r2SCAN+rVV10 predicts that a Ru atom (bonded to 4 O, and to Si of the surface) of intact adsorbed RuO4 on clean C54-TiSi2(001) (surface concentration Γ = 0.64 nm⁻²) (remark: the thin slab distorts; the surface is metastable, as it has a lower form; partly dissociated, with a bond stretched by over 18%; at best metastable, as a reacted form is lower; a bond of the surface opens) has a Ru-O bond length (min) of 1.98 Å, a distance from Ru to its farthest bonded O neighbor of 2.11 Å, a Ru(adsorbate)-Si(surface) bond distance of 2.25 Å and a height relative to the topmost heavy atom of the surface before adsorption of 1.4 Å.